DFT results

Task: estimate the rev-vdW-DF2//r2SCAN+rVV10 result for the reaction O-H* + MoF6 → O-MoF5* + HF at a full inhibitor layer of acetic acid (bound by AcOH + OH* → C2H3O2* + H2O; 3.4 per nm²), less one molecule per cell, on amorphous SiO2 with 4.1 OH per nm² (1.45 nm² cell) (remark: not checked against measurements; one patch of a glass that a learned potential made; the slab has a lower form).
Answer: transition-state energy (relative to the separated reactants) 0.62 eV, activation barrier (from the adsorbed state) 0.71 eV, reaction energy (from the separated reactants to the adsorbed products) -0.41 eV and reaction energy (from the separated reactants to the separated products) -0.01 eV